First-principles data

pristine Rh(111), surface Rh atom (bonded to 9 Rh, and to 2 C of the adsorbate; 0.2 Å above the adsorbate-free surface's top heavy atom) beside the adsorbed product of the step Cu(acac)2 → Cu(acac)* + acac*, adsorbate coverage of 1.01 per nm²
functional: RPBE ΔSCF on r2SCAN+rVV10 geometries
remark: its lab check passed, but had no case like this; the product may have lower forms
Rh 3d5/2 core-level binding energy relative to EF (calibrated against one experimental peak): 307.07 eV
Rh 3d5/2 relative binding energy (substrate line set to zero): -0.15 eV